DFT results

At the HSE06 hybrid DFT level, Na₂Pb₃USe₆ (#12) shows a calculated band gap of 1.95 eV.